Simulation summary

According to hybrid DFT (HSE06), BaLaI5 (C2/c) has a calculated density of 5.291 g/cm³, a mean distance to the closest neighbouring atom of 3.337 angstrom, a lattice constant a of 6.431 angstrom, a b-axis length of 22.35 angstrom, a length of lattice vector c of 7.973 angstrom and a cell angle beta (conventional cell) of 94.04 degrees.